DFT results

At the HSE06 level, a Si dangling bond (backed by one Ge, one O and one Si) with added F near the interface of SiO2 on Si0.5Ge0.5(001) strained to Si (0.7 Å into the Si0.5Ge0.5 from interface 2) (remark: one site in one model; the site was built around H, so may be tight; a lower structure may be missing; not checked against measurements) shows a binding energy of F referenced to interstitial F (8.4 Å into Si0.5Ge0.5), Fermi energy at the VBM of Si0.5Ge0.5, positive = bound of 2.63 eV, a binding energy of F (positive for bound) referenced to the F interstitial 8.4 Å deep in Si0.5Ge0.5, E_F at midgap of Si0.5Ge0.5 of 3.09 eV and a ΔE_b (positive if bound) with respect to F_i 8.4 Å deep in the Si0.5Ge0.5, E_F = E_CBM(Si0.5Ge0.5) of 2.72 eV.